Computed values

Task: estimate the DFT (r2SCAN) result for WSi2 (C222).
Answer: shear modulus 196 GPa and Young's modulus 460 GPa
Measurements on WSi2 (I4/mmm) find a shear modulus of 204 GPa and a Young's modulus of 468 GPa.

Q: What does DFT (r2SCAN) give for Be5Al6O14 (beryllium aluminum oxide) (No. 1)?
A: The shear modulus is 111 GPa and the Young's modulus is 268 GPa.